Simulation summary

Compound	Case	Method	Remark	Result
V_O with added H near the a-Al2O3/a-In3GaZn2O8 interface	at a depth of 5.2 Å in amorphous Al2O3 from interface 1	r2SCAN meta-GGA	one site in one model; the defect moves or rebonds away from this site; a lower state of another sort isn't counted; a lower structure may be missing; the passivant doesn't stay bonded at the defect; includes a wider rearrangement of the stack; not checked against measurements	dissociation energy for release of a free H atom, E_F at midgap of a-In3GaZn2O8 3.97 eV; binding energy with respect to atomic H (positive = exothermic binding) at E_F = E_C of amorphous In3GaZn2O8 3.38 eV
C on O's site with added H near the interface of amorphous HfO2 on amorphous InGaZnO4	3.1 Å into the amorphous InGaZnO4 from interface 1	HISS	one site in one model; includes a wider rearrangement of the stack; its depth differs with its charge; not checked against measurements	energy required to remove the H atom to a free neutral atom at fixed defect charge +2 1.29 eV; energy required to remove the H atom to a free neutral atom at fixed defect charge +1 4.17 eV; energy required to remove the H atom to a free neutral atom at fixed defect charge 0 2.87 eV